DFT results

## Cs2LiAlH6 (Fm-3m), lattice fixed to that of Rb2LiAlH6
DFT-r2SCAN results
directional harmonic mean hole mass ⟨1/m_h*⟩⁻¹: 0.777 m0
median photon energy hν for optical transitions: 7.860 eV

## C5H10CdN4O4S2 (P212121), at 2 GPa
PBEsol+D3(BJ) results
remark: doubtful
directional harmonic mean hole mass ⟨1/m_h*⟩⁻¹: 3.550 m0

## MgCd2Te3 (Cc), +0.5% uniaxial strain along [010]
DFT (LDA) results
directional harmonic mean hole mass ⟨1/m_h*⟩⁻¹: 0.234 m0

## TaNb3N4 (Cm)
WC results
remark: doubtful
directional harmonic mean hole mass ⟨1/m_h*⟩⁻¹: 0.166 m0